DFT results

r2SCAN+rVV10 gives tetragonal Cd₂Hg₂Se₃Te [P4̄m2] a bulk modulus K of 50 GPa.

r2SCAN gives Na3CuGeSi3 [Pmn21] a bulk modulus K of 36 GPa.

r2SCAN predicts that orthorhombic Au₄CsCu [Cmmm] has a bulk modulus K of 72 GPa.

r2SCAN predicts that monoclinic FeNi₃ [C2/m] has a bulk modulus K of 209 GPa.

r2SCAN predicts that triclinic Ga₂GeO₅ [P1̄] has a bulk modulus K of 157 GPa.

r2SCAN gives Hf3PdGe3 [C2/m] a bulk modulus K of 151 GPa.

r2SCAN gives rhombohedral Ca₂GeSnTe₄ [R3̄m] a bulk modulus K of 43 GPa.

r2SCAN+rVV10 predicts that Na2ZrGe2O7 [P-1] has a bulk modulus K of 84 GPa.

r2SCAN+rVV10 gives orthorhombic Bi₃F₁₁In₂O₂ [Pnma] a bulk modulus K of 78 GPa.

r2SCAN predicts that trigonal Cd₂MgO₃ [P3̄m1] has a bulk modulus K of 151 GPa.

PBEsol gives Pd3Cu21Ag2Au10 [C2/m] a bulk modulus K of 169 GPa.

r2SCAN predicts that SrLa2NiS2 [Cmcm] has a bulk modulus K of 60 GPa.